| compound | space group | system | functional | remark | result |
|---|---|---|---|---|---|
| Ba2La2ZnW2O12 | #148 | neutral interstitial lanthanum, 38-atom supercell, elemental reference states | r2SCAN | - | ΔEf 2.47 eV |
| Y8RuCu2 | - | (110) slab, ca. 10 Å thick, in the ordered crystal's own setting, outermost Y sites occupied by Gd | HSE06 | - | net spin moment 0.86 μB per atom |
| Pb4SnSSe4 | C2/m | (010) surface, 4.3 Å film | PBEsol | - | VBM depth below vacuum 4.65 eV |
| ZrAuIn | P63mc | - | PET-OMAD-S (machine-learned potential) | - | E_f -0.49 eV atom⁻¹ |
| W2B | I4/mcm | F substituting for B, 1 in 8 | HSE06 | - | ΔE_sub 4.51 eV |
| SrPt3Ga2 | #191 | neutral missing gallium atom, 36-atom supercell, elemental reference states | r2SCAN | - | ΔEf 1.96 eV |
| In7Te10 | R32 | Ga substituting for In (site 3 of 3), 1 in 14 | PBE0-1/3 | - | calculated maximum bandgap in the neighbourhood of the Fermi energy 2.892 eV; calculated energy gap between occupied and unoccupied states 2.892 eV |
| Mg5Y3 | Cmmm | neutral Mg vacancy (site 1 of 3), 32-atom cell, Y-rich | r2SCAN | - | ΔEf 1.43 eV |
| Ca3PdAg2 | #123 | neutral missing calcium atom (14-fold site), 24 atoms per supercell | LDA | doubtful | mean density of states in a window of roughly ±0.4 eV centred on EF 0.499 states/eV per atom |
| Nb3W6Ta2Mo | #71 | - | r2SCAN | - | vt (polycrystal) 2.481 km s⁻¹; Debye temperature ΘD from the average sound velocity 325.1 K |
| Fe2Cu4Al5In3 | #5 | - | PBEsol | - | cell volume per atom 15.2 Å3/atom |
| In4Al3P5Sb2 | #8 | - | HSE06 | - | E_f -0.38 eV atom⁻¹ |
| SnPb3 | #122 | - | HSE06 | - | E_f 0.13 eV atom⁻¹ |
| TaSn3S6Se2 | #6 | free-standing 2D crystal, 1-layer-thick film | r²SCAN+D3(BJ) | doubtful | E_vac − EF 5.43 eV |
| YAlCO | P63mc | (11-20) surface, 5.1 Å film | N12-SX | - | E_vac − E_CBM 2.16 eV |
| ScPdP (010) | #62 | film thickness 7.6 Å | PBEsol | - | E_vac − E_CBM 3.96 eV |
| Bi2Sb2SeTe5 | P2/m | - | vdW-DF-C09 | - | cell volume per atom 32.0 Å3/atom |
| FeNi2 | #189 | neutral missing iron atom (site 2 of 2), 27 atoms per supercell | HSE06 | doubtful: the cells may be in different spin or electronic states, so their differences needn't come from the stated change | mean density of states in a window of roughly ±0.4 eV centred on EF 0.261 states/eV per atom; spin polarisation in the vicinity of the Fermi level -9.03 %; total spin magnetic moment of the cell 38.85 μ_B; maximum local spin moment 3.461 μ_B |
| BaIr2In5 | Immm | (100) surface, 10.9 Å film | BEEF-vdW | - | E_vac − EF 3.99 eV |
| BeZn4Se3Te2 (100) | #44 | film thickness 4.0 Å | r²SCAN+SOC | doubtful: it includes the strain energy of another functional's geometry | surface energy 0.29 J m⁻² |
| CaPd2Au4 | #139 | zinc at the gold position, sublattice concentration 1/16 | PET-MAD-S 1.6 (machine-learned potential) | - | ΔE_sub -0.48 eV |
| L12 Ni3Ge | Pm-3m | (111) surface, 8.1 Å film | PBEsol | - | mean density of states in a window of roughly ±0.2 eV centred on EF 1.257 states/eV per atom |
| Rh4Cu5 | #139 | neutral nitrogen at an interstitial site, 27-atom supercell, Rh-rich conditions | PBEsol | - | ΔEf 0.93 eV |
| Pt5NiAs | #47 | - | r2SCAN | doubtful: the run may have ended in a false, metastable or unconverged electronic or spin state | mean density of states in a window of roughly ±0.4 eV centred on EF 0.800 states/eV per atom; maximum local spin moment 1.192 μ_B |
| MgCd3Te4 | #221 | - | r2SCAN | - | cell volume per atom 27.8 Å3/atom |
| YZrBi | P4/nmm | - | MACE-MPA-0 (machine-learned potential) | - | lowest q = 0 optical phonon frequency ν_opt (minus sign if imaginary) 58.65 cm⁻¹ |
| ZrSSe | #62 | - | r2SCAN | - | calculated lowest direct band-gap energy E_dir 1.146 eV |
| NbW4Mo (100) | #35 | film thickness 9.5 Å | r2SCAN | - | avg. NN distance rNN 2.587 Å; distance between the top and bottom atomic planes of the slab 8.042 Å; minimum interatomic distance 2.450 Å |
| Cs2Sb2Al2O7 | #164 | barium at the cesium position, sublattice concentration 1/6 | r2SCAN | - | a-axis lattice constant 5.711 Å; lattice parameter c 8.588 Å; mean dopant–neighbour distance over the 19 closest atoms 3.442 Å; relative change in volume per atom -4.568 % |
| AlNbO4 (110) | #15 | film thickness 8.6 Å | HSEsol | - | E_vac − E_CBM 3.47 eV |
| SrMgAg | - | (100) slab, ca. 8 Å thick, in the ordered crystal's own setting, outermost Ag sites occupied by Cu | PBEsol | doubtful | mean density of states in a window of roughly ±0.2 eV centred on EF 0.579 states/eV per atom |
| Na4UO5 | I4/m | (001) surface, 4.6 Å film | r²SCAN+rVV10 | - | calculated VBM–CBM gap 2.46 eV |